Computed values

amorphous SiO2 with 4.1 OH per nm², band of the antisymmetric deformation of CH3 bonded to Si (4 modes per cell) at the reacting site after the step O-H* + SiMe3(OMe) → O-SiMe2(OMe)* + CH4, 1.5 nm² cell; r2SCAN+rVV10 (remark: not checked against measurements; one small patch, and a learned potential made the glass; the product may have lower forms); absolute IR intensity A per cell (E-field perpendicular to the surface) 6.6 km/mol
clean Mo(110) surface, band of the rock of CH3 bonded to Al (mixed with the rock of CH3 bonded to Al and Mo; the higher in wavenumber of 2 such; one mode per cell) at the reacting site after the step AlHMe2 → AlMe2* + H*, lateral cell size 1.1 nm²; r2SCAN+rVV10 (remark: not checked against measurements; the product may have lower forms); absolute IR intensity A per cell (E-field perpendicular to the surface) 13 km/mol
hydroxylated α-Al2O3(0001) with a bridging OH density of 15.3 nm⁻², band of the Al-O stretch of OH bonded to two Al and Ru (2 modes per cell) at the reacting site after the step O-H* + Ru(EtCp)2 → O-Ru(EtCp)* + EtCpH, lateral cell size 1.4 nm²; rev-vdW-DF2 (remark: not checked against measurements; the product may have lower forms; less sure, as it couples to atoms that were held); absolute IR intensity A per cell (E-field perpendicular to the surface) 67 km/mol
H/Si(110) (H-capped everywhere but the reacting site), band of the umbrella of CH3 bonded to Ge (one mode per cell) at the reacting site before the step CH3* + H* → CH4(g) (at two bonded surface atoms (Ge-CH3 and Ge-H)), lateral cell size 1.3 nm²; PBEsol (remark: not checked against measurements; rough, from few k-points); infrared band strength per cell, summed over the two in-plane axes 13 km/mol
a-InGaZnO4 (6.9 OH/nm²), band of the bend of OH bonded to two Zn (mixed with the bend of OH bonded to Ga; the higher in wavenumber of 2 such; one mode per cell) at the reacting site after the step O-H* + AlMe3 → O-AlMe2* + CH4, lateral cell size 1.2 nm²; r2SCAN+rVV10 (remark: not checked against measurements; one small patch, and a learned potential made the glass; the product may have lower forms); absolute IR intensity A per cell (E-field perpendicular to the surface) 0.4 km/mol
β-Si3N4(0001) covered with NH2 (6.0 nm⁻²) and NH (6.0 nm⁻²), band of the antisymmetric N-H stretch of weakly hydrogen-bonded NH2 bonded to Hf and Si (the higher in wavenumber of 2 such; one mode per cell) at the reacting site after the step N-H* + N-HfCl3* → (N)2HfCl2* + HCl (earlier: HfCl4 binds at N-H and loses Cl as HCl), lateral cell size 1.5 nm²; PBEsol (remark: not checked against measurements; another conformer than in r2SCAN+rVV10; the product may have lower forms; rough, from few k-points); infrared band strength per cell, summed over the two in-plane axes 52 km/mol
4H-SiC(0001) surface with each topmost Si atom terminated by one H, band of the symmetric Hf-N stretch of N bonded to two C and Hf (mixed with the rock of CH3 bonded to N; symmetric N-C stretch of CH3 bonded to N; one mode per cell) at the reacting site after the step Si-H* + Hf(NMe2)4 → Si-Hf(NMe2)3* + HNMe2, lateral cell size 1.0 nm²; rev-vdW-DF2 (remark: not checked against measurements; the product may have lower forms); absolute IR intensity A per cell (E-field perpendicular to the surface) 1.0 km/mol
bare Ru(0001), band of the rock of CH3 bonded to Ru and Si (mixed with the rock of CH3 bonded to Si; the highest in wavenumber of 3 such; one mode per cell) at the reacting site after the step SiHMe3 → SiMe3* + H*, 1.0 nm² cell; PBEsol (remark: not checked against measurements; the product may have lower forms); absolute IR intensity A per cell (E-field perpendicular to the surface) 35 km/mol
bare AlN(10-10), band of the antisymmetric C-H stretch of CH3 bonded to N (mixed with the C-H stretch of CH3 bonded to N; the 2nd highest in wavenumber of 3 such; 7 modes per cell) at the reacting site after the step Hf(NMe2)4 → Hf(NMe2)3* + NMe2*, 0.9 nm² cell; HSE06-D3(BJ) (remark: not checked against measurements; this method's intensities are noisy here, and weak ones by twofold or more; the product may have lower forms); absolute IR intensity A per cell (E-field perpendicular to the surface) 60 km/mol
(NH2 + H)/GaN(10-10) at full coverage (one NH2 atop each surface Ga, one H atop each surface N), band of the rock of NH2 bonded to Ga (one mode per cell) at the reacting site after the step N-H* + SiMe3(NMe2) → N-SiMe3* + HNMe2, lateral cell size 1.0 nm²; rev-vdW-DF2 (remark: not checked against measurements; the product may have lower forms); absolute IR intensity A per cell (E-field perpendicular to the surface) 0.2 km/mol
clean W(110) surface, band of the antisymmetric Mo-Cl stretch of Cl bonded to Mo and W (one mode per cell) at the reacting site after the step MoCl5 → MoCl4* + Cl*, lateral cell size 1.1 nm²; rev-vdW-DF2 (remark: not checked against measurements; the product may have lower forms); absolute IR intensity A per cell (E-field perpendicular to the surface) 0.0 km/mol
Ge(100)-(2×1), with one H on each dimer atom, band of the antisymmetric C-H stretch of CH3 bonded to C (6 modes per cell) at the reacting site after the step Ge-H* + Hf(NEtMe)4 → Ge-Hf(NEtMe)3* + HNEtMe, 1.3 nm² cell; PBEsol (remark: not checked against measurements; the product may have lower forms); absolute IR intensity A per cell (E-field perpendicular to the surface) 18 km/mol